{"compound": "Co6 Ge1 Si2 Zn3", "space_group": "Cmmm", "system": "under biaxial strain of +1% in the (001) plane", "method": "HSE12", "calculated Eg [eV]": 0.00}
{"compound": "sodium hexasulfide", "space_group": "Imm2", "method": "HSE06", "calculated Eg [eV]": 0.00}
{"compound": "SeO2", "space_group": "P42/mbc", "system": "+1.5% shear strain between [110] and [001]", "method": "rVV10", "calculated Eg [eV]": 3.14}
{"compound": "Cd1 S6 Sn5", "space_group": "C2/m", "method": "LDA", "calculated Eg [eV]": 0.15}
{"compound": "Al4GaPAs4", "space_group": "R3m", "method": "PBEsol", "calculated Eg [eV]": 1.25}
{"compound": "Cu1 Rh1 W2", "space_group": "I4/mmm", "method": "r2SCAN", "calculated Eg [eV]": 0.00}
{"compound": "ordered AlP₀.₂₅As₀.₂₅Sb₀.₅", "space_group": "R3m", "method": "HSE06", "calculated Eg [eV]": 1.22}
{"compound": "zincblende gallium arsenide", "method": "N12-SX", "calculated Eg [eV]": 1.38, "lab value": "band gap 1.43 eV (bulk)"}
{"compound": "Al4 As2 In1 N3", "space_group": "R3m", "system": "constrained to the InGa₄N₃As₂ lattice", "method": "r2SCAN", "calculated Eg [eV]": 0.00}
{"compound": "magnesium sesquicarbide", "space_group": "Pnnm", "method": "HSE06", "calculated Eg [eV]": 2.45}
{"compound": "Ag1 Cu1 In1 Sc1", "space_group": "F4̄3m", "system": "under biaxial strain of +1% in the (001) plane", "method": "HISS", "calculated Eg [eV]": 0.00}
{"compound": "Ta5Rh", "space_group": "P4/mmm", "method": "SCAN+rVV10", "calculated Eg [eV]": 0.00}